Calculated properties

- inverse spinel nickel aluminate [No. 91], neutral vacant O site (Vac(O)), site 8d at 0.01 0.27 0.74, O-rich: r2SCAN+U formation enthalpy 6.34 eV
- Co7 Fe1 [No. 69], neutral vacant Co site (Vac(Co)), site 16j at 0.25 0.25 0.13, Co-rich: DFT-r2SCAN formation enthalpy 1.78 eV
- Fe2 La2 O3 S2 [No. 139], neutral vacant Fe site (Vac(Fe)), Fe-rich: DFT-r2SCAN formation enthalpy 0.08 eV
- Ba1 La2 Mn1 S5 [No. 140], neutral vacant Mn site (Vac(Mn)), Mn-rich: DFT-r2SCAN formation enthalpy 3.53 eV
- A15 Mo3Ga [Pm-3n], neutral Ga vacancy, Ga-rich: DFT-r2SCAN formation enthalpy 3.61 eV
- stannite-type copper zinc germanium selenide, neutral vacant Cu site (Vac(Cu)), Cu-rich: DFT-r2SCAN formation enthalpy 0.11 eV
- Fe4 Sc1 Ti1 [No. 216], neutral vacant Ti site (Vac(Ti)), Ti-rich: DFT-r2SCAN formation enthalpy 4.26 eV
- silver nitrate (AgNO3) [No. 161], neutral vacant N site (Vac(N)), N-rich: DFT-r2SCAN formation enthalpy 2.41 eV